Simulation summary

AlH(hfac)* → AlH* + hfac* on the Ru(0001) surface, hfac: hexafluoroacetylacetonate / rev-vdW-DF2 / Al-O distance in the transition state (breaking bond): 2.92 Å / magnitude of the transition state's imaginary frequency (rigid slab): 58 cm-1 / net Bader charge on the adsorbate in the transition state: -0.38 e / zero-point correction to the forward barrier: -0.03 eV
polar Pca2₁ Hf0.5Zr0.5O2 with cation-site fractions of 6.25% La and 6.25% Ta, (001)-oriented film, ε = 0% (biaxial), one Hf14Zr14La2Ta2O64 special quasirandom structure, monodomain, x1 along the long cell axis, x3 along P referenced to fluorite / PBEsol (remark: not checked against measurements) / elastic constant C44: 81 GPa / elastic constant C55: 79 GPa / elastic constant C66: 116 GPa
perovskite-phase SrTiO3 with Ba occupying 4 of the Sr sites in 8 formula units, one quasi-random cell, (110) film at +2% biaxial strain, space group Cc, pseudocubic axes a ≤ b / PBEsol (remark: the same calculation in PBEsol on the r2SCAN+rVV10 structure missed its lab check; for one orientation of the dopants) / optical permittivity along a: 5.91 / optical permittivity along b: 5.91 / optical permittivity along c: 5.64
regular In-O bonding site near the all-amorphous interface of Al2O3 on InGaZnO4, 2.0 Å into the amorphous InGaZnO4 from interface 1, total charge 0, reaction: In-O + H2 → In-H + H-O / r2SCAN (remark: one path at one site in one model; the bonds that change differ from those named; not checked against measurements) / energy of the initial state relative to the neutral site alone and H2 in the gas: 0.23 eV / energy of the transition state relative to the neutral site alone and H2 in the gas: 0.97 eV / energy of the final state relative to the neutral site alone and H2 in the gas: -0.35 eV
HfSiO4 (I41/amd), N on O's site next to interstitial H, charge -1, spin 1/2, about C1 symmetry, nucleus: O with 1 Si at 1.61 Å and 2 Hf at 2.18 Å, 2.18 Å from the atom with the most spin / PBEsol on HSE06 geometries (remark: this charge is never the stable one; not a gapped ground state in this method; the sign means little, as η is near 1) / quadrupole coupling eQVzz/h of ¹⁷O: -2.46 MHz
gaseous ZnMe(OEt) / PBE0-D3(BJ) / Zn-C distance (centre to ligand): 1.904 Å / Zn-O distance (centre to ligand): 1.768 Å / intrinsic atomic orbital charge on the central Zn: 1.28 e / Bader charge on the central Zn: 0.99 e
process H2O + Ti(OH)3(OTiF3) → TiF3(OH) + Ti(OH)4 in the aqueous phase, 1 molar in pure water, molecules treated as undissociated, explicit solvent omitted / DLPNO-CCSD(T)/CBS//B3LYP-D4 plus ωB97M-V/SMD solvation (remark: checked against only a few measurements) / Gibbs energy of reaction at 25 °C: 23.9 kJ/mol
amorphous Ga2O3, Ga atom (neighbours O at 1.82, 1.83, 1.86 and 1.89 Å; nearest metal Ga at 2.96 Å; 2.49 Å from the defect) at interstitial H (charge 0; as H on metal; nearest metals Ga at 1.8 Å, Ga at 2.5 Å, Ga at 2.5 Å, Ga at 2.8 Å and Ga at 3.0 Å) / LAK on r2SCAN geometries (remark: a learned potential made the glass; this form is never the stable one in HSE06) / net s spin on the atom (in its PAW sphere): -0.004 electrons / net p spin on the atom (in its PAW sphere): -0.007 electrons / net d spin on the atom (in its PAW sphere): 0.000 electrons